Simulation summary

α-cristobalite SiO2(101) with 4.9 Q³ silanols/nm², surface O atom (bonded to Si, and to Al of the adsorbate; 0.3 Å below the adsorbate-free surface's top heavy atom) beside the adsorbed product of the step O-AlMe(OiPr)* + H → O-Al(OiPr)(CH2)* + H2 (earlier: AlMe2(OiPr) monomer binds at O-H and loses Me as CH4), coverage 0.61 × 10¹⁴ cm⁻² | r2SCAN+rVV10 (remark: the product may have lower forms) | bond length d(O-Si): 1.59 angstrom | length of the O-Al bond to the adsorbed species: 1.72 angstrom